Simulation summary

SevenNet-l3i5 (machine-learned potential) gives the (1 0 0) OsCs2Cl5Br surface (space group I4mm) (film thickness 3.6 Å) a surface energy of 0.08 J/m2.